With DFT-PBEsol, we obtain for HFeOSe (space group Pm) (-2% biaxial strain in the (010) plane) a net magnetic moment of 0.02 μB/atom.
With DFT (LDA), we obtain for CuPbMg₂O₄ (space group Pmm2) a net magnetic moment of 0.00 μB/atom.
With DFT-PBEsol, we obtain for MnFeSn₂ (space group P4/mmm) (remark: not the ground state) a net magnetic moment of 0.94 μB/atom.
With TM, we obtain for K2UBr6 (space group Fm-3m) a net magnetic moment of 0.22 μB/atom.